## GeSn₂N₄ (No. 6), under 2 GPa pressure
PET-OMAD-S (machine-learned potential) results
volume: 14.5 Å³ per atom

## intermetallic Fe₆CoPt (No. 123), biaxially strained by +1.6% in the (100) plane
EAM (force field) results
volume: 11.7 Å³ per atom

## intermetallic W₆Mo (No. 69), biaxially strained by -1% in the (010) plane
EAM (force field) results
volume: 15.7 Å³ per atom

## NbPtS₂Se₂ (No. 156)
PBE+D3(BJ) results
volume: 20.2 Å³ per atom